Calculated properties

Within PBEsol+DMFT, neutral N_i in Zr3Rh2AuAl3 (space group P-62m) (supercell of 27 atoms) is found to have a largest lasting moment of a d shell in the paramagnet of 0.082 μB and a largest instantaneous moment of a d shell of 1.246 μB.
Within SOGGA, Se substituting for As in B4PAsSb2 (space group Pmm2) (1 in 8) is found to have a theoretical gap between filled and empty levels of 0.000 eV.
ScIn2AlN4 (space group R3m) was studied in DFT-HSE06, where its theoretical smallest direct gap equals 2.767 eV.
Hf2Nb3C5 (space group C2/m) was studied in mBEEF, where its density of states within about 0.4 eV of the Fermi level equals 0.281 states/eV per atom.
Within DFT-r2SCAN, neutral Va_K in KPuCO5 (space group P6_3/mmc) (supercell of 48 atoms) is found to have a net spin moment of the cell of 17 μB and a largest spin moment on one atom of 3.117 μB.
Within SOGGA, NaSrAs (110) (space group F-43m) (12.6 Å thin film) is found to have a surface energy of 0.57 J/m2.
Within DFT-PBEsol, YbCu4Al8 (space group Immm) (remark: doubtful: it relaxed to a cell whose proportions differ from the given one's by over 8%) is found to have a density of states within about 0.4 eV of the Fermi level of 0.491 states/eV per atom.
The (110) surface of K2NaIrH6 (space group Fm-3m) (5.7 Å film) was studied in r2SCAN+SOC, where its surface energy equals 0.48 J/m2.